First-principles data

DFT-HSE06 predicts that LiCN (Cmcm) has a calculated VBM–CBM gap of 0.00 eV. r²SCAN+U gives In2CrO3 (P-3) a calculated density of 6.52 g/cm3, an energy above the lowest-energy combination of other phases of 156 meV per atom and a density of states at the Fermi level of 0.03 per eV per atom. r²SCAN+rVV10 predicts that BiAlRuTe5 (Cm) has an enthalpy of formation of -0.23 eV per atom. DFT-r2SCAN predicts that YHf3N3 (Pnnm) has a magnetization M of 0.00 μ_B/atom. r²SCAN+D4 gives Au3AsSe4 (I-42m) a calculated density of 8.06 g/cm3, an energy above the lowest-energy combination of other phases of 215 meV per atom and a density of states at the Fermi level of 0.32 per eV per atom. r²SCAN+rVV10 predicts that ScGaTe2Se (Pnma) has an enthalpy of formation of -1.01 eV per atom. r²SCAN+rVV10 gives Ta2Bi2O (P4/nmm) a magnetization M of 0.00 μ_B/atom. r²SCAN+rVV10 gives ordered MgSe0.6S0.4 (P63/mmc) a magnetization M of 0.00 μ_B/atom. DFT-r2SCAN gives Hf2GeO2 (P-1) a magnetization M of 0.00 μ_B/atom. r²SCAN+rVV10 predicts that CaY2S4 (P2/m) has an enthalpy of formation of -2.41 eV per atom. r²SCAN+rVV10 predicts that ordered Ta0.5Nb0.5GeAs3 (C2/m) has an atomic volume of 20.1 Å³/atom. r²SCAN+U predicts that NiTeO4 (P-421m) has a max. atomic moment of 1.70 μB, a saturation magnetization of 0.00 T and a magnetic energy difference ΔE = E_other − EFM (lowest-energy other order) of -17 meV per magnetic atom. DFT-r2SCAN predicts that BaMn3Se4 (P3121) has an atomic volume of 30.3 Å³/atom. DFT-r2SCAN gives CaMo3P (R-3m) a magnetization M of 0.00 μ_B/atom. DFT-r2SCAN predicts that AlSi3C3N (P3m1) has an enthalpy of formation of -0.60 eV per atom. r²SCAN+rVV10 gives SnMo2Se5 (P21) a calculated density of 6.45 g/cm3, an energy above the lowest-energy combination of other phases of 21 meV per atom and a cohesive energy per atom of 4.29 eV per atom.